First-principles data

Task: estimate the DFT-PBEsol result for O-site S (next to 6 Ba) in Ba3NiO4 (R-3c, #167) (sublattice concentration 1/16).
Answer: calculated highest occupied to lowest unoccupied eigenvalue gap 0.529 eV

Task: estimate the hybrid DFT (HSE06) result for Mg-site Cu in GeLa2MgO6 (R-3, #148) (sublattice concentration 1/4).
Answer: calculated highest occupied to lowest unoccupied eigenvalue gap 3.079 eV, total spin moment ms of the cell 1 μB and maximum atom-resolved spin moment 0.793 μB